Calculated properties

With GGA-PBEsol, we obtain for Y4AgAl3 in Pmm2 an average DOS within approximately ±0.2 eV of the Fermi level of 0.983 states/eV per atom.